{"formula": "Pd2RhIn3", "sg": "P-3m1, #164", "xc": "SevenNet-0 (machine-learned potential)", "elastic constant C44 [GPa]": 16.13, "Poisson's ratio (Hill average)": 0.432, "longitudinal speed of sound in a polycrystal [km/s]": 3.896, "transverse speed of sound in a polycrystal [km/s]": 1.347, "elastic Debye temperature [K]": 174.9}
{"formula": "BaNi2Sn2O7", "sg": "I4/mmm, #139", "xc": "rigid-ion Morse (force field)", "remark": "not the ground state", "elastic constant C44 [GPa]": 90.83, "Poisson's ratio (Hill average)": 0.262, "longitudinal speed of sound in a polycrystal [km/s]": 6.381, "transverse speed of sound in a polycrystal [km/s]": 3.627, "elastic Debye temperature [K]": 521.6}
{"formula": "La4Zn2O", "sg": "I4/mmm, #139", "xc": "MACE-MPA-0 (machine-learned potential)", "elastic constant C44 [GPa]": 19.34, "Poisson's ratio (Hill average)": 0.320, "longitudinal speed of sound in a polycrystal [km/s]": 3.777, "transverse speed of sound in a polycrystal [km/s]": 1.945, "elastic Debye temperature [K]": 216.5}
{"formula": "Cs2CaCl2I2", "sg": "I4/mmm", "xc": "MACE-MPA-0 (machine-learned potential)", "elastic constant C44 [GPa]": 3.20, "Poisson's ratio (Hill average)": 0.291, "longitudinal speed of sound in a polycrystal [km/s]": 2.530, "transverse speed of sound in a polycrystal [km/s]": 1.373, "elastic Debye temperature [K]": 131.1}
{"formula": "NbMo3", "sg": "Fm-3m", "xc": "rev-vdW-DF2", "elastic constant C44 [GPa]": 87.33, "Poisson's ratio (Hill average)": 0.309, "longitudinal speed of sound in a polycrystal [km/s]": 6.316, "transverse speed of sound in a polycrystal [km/s]": 3.320, "elastic Debye temperature [K]": 437.9}
{"formula": "FePb2", "sg": "I4/mcm, #140", "xc": "HSE06", "remark": "doubtful", "elastic constant C44 [GPa]": 17.78, "Poisson's ratio (Hill average)": 0.304, "longitudinal speed of sound in a polycrystal [km/s]": 2.751, "transverse speed of sound in a polycrystal [km/s]": 1.461, "elastic Debye temperature [K]": 169.4}
{"formula": "TaCu2Al", "sg": "P4/mmm, #123", "xc": "HSE06", "elastic constant C44 [GPa]": 122.2, "Poisson's ratio (Hill average)": 0.288, "longitudinal speed of sound in a polycrystal [km/s]": 5.071, "transverse speed of sound in a polycrystal [km/s]": 2.767, "elastic Debye temperature [K]": 381.4}
{"formula": "Zr2TiCu", "sg": "P4/mmm, #123", "xc": "PET-OMAD-S (machine-learned potential)", "elastic constant C44 [GPa]": 58.62, "Poisson's ratio (Hill average)": 0.348, "longitudinal speed of sound in a polycrystal [km/s]": 4.713, "transverse speed of sound in a polycrystal [km/s]": 2.278, "elastic Debye temperature [K]": 289.8}
{"formula": "ordered Sr0.8Ca0.2O", "sg": "I4/m, #87", "xc": "SevenNet-l3i5 (machine-learned potential)", "elastic constant C44 [GPa]": 53.73, "Poisson's ratio (Hill average)": 0.228, "longitudinal speed of sound in a polycrystal [km/s]": 5.903, "transverse speed of sound in a polycrystal [km/s]": 3.503, "elastic Debye temperature [K]": 449.6}
{"formula": "YCrF6", "sg": "R-3", "xc": "PET-OMat-S (machine-learned potential)", "elastic constant C44 [GPa]": 72.66, "Poisson's ratio (Hill average)": 0.286, "longitudinal speed of sound in a polycrystal [km/s]": 6.389, "transverse speed of sound in a polycrystal [km/s]": 3.496, "elastic Debye temperature [K]": 446.7}
{"formula": "Hg2Zn3S5", "sg": "R3m", "xc": "SevenNet-l3i5 (machine-learned potential)", "elastic constant C44 [GPa]": 17.77, "Poisson's ratio (Hill average)": 0.347, "longitudinal speed of sound in a polycrystal [km/s]": 3.948, "transverse speed of sound in a polycrystal [km/s]": 1.909, "elastic Debye temperature [K]": 225.2}
{"formula": "Sn3P4", "sg": "P-43m, #215", "xc": "r2SCAN", "elastic constant C44 [GPa]": 42.00, "Poisson's ratio (Hill average)": 0.228, "longitudinal speed of sound in a polycrystal [km/s]": 4.489, "transverse speed of sound in a polycrystal [km/s]": 2.665, "elastic Debye temperature [K]": 299.5}
{"formula": "Ga4C3", "sg": "R-3m, #166", "xc": "MACE-MPA-0 (machine-learned potential)", "elastic constant C44 [GPa]": 56.71, "Poisson's ratio (Hill average)": 0.313, "longitudinal speed of sound in a polycrystal [km/s]": 6.149, "transverse speed of sound in a polycrystal [km/s]": 3.210, "elastic Debye temperature [K]": 461.6}
{"formula": "Cs2SnCl2I2", "sg": "I4/mmm, #139", "xc": "PET-OMAD-S+D3(BJ) (machine-learned potential)", "elastic constant C44 [GPa]": 0.83, "Poisson's ratio (Hill average)": 0.364, "longitudinal speed of sound in a polycrystal [km/s]": 2.419, "transverse speed of sound in a polycrystal [km/s]": 1.119, "elastic Debye temperature [K]": 110.9}
{"formula": "NbRuC", "sg": "P3m1, #156", "xc": "PET-MAD-S 1.6 (machine-learned potential)", "elastic constant C44 [GPa]": 61.75, "Poisson's ratio (Hill average)": 0.389, "longitudinal speed of sound in a polycrystal [km/s]": 5.910, "transverse speed of sound in a polycrystal [km/s]": 2.518, "elastic Debye temperature [K]": 361.7}
{"formula": "HfRuCoSi", "sg": "F-43m, #216", "xc": "HSEsol", "elastic constant C44 [GPa]": 101.6, "largest spin moment on one atom [μB]": 1.411, "Poisson's ratio (Hill average)": 0.322, "longitudinal speed of sound in a polycrystal [km/s]": 5.523, "transverse speed of sound in a polycrystal [km/s]": 2.831, "elastic Debye temperature [K]": 394.6}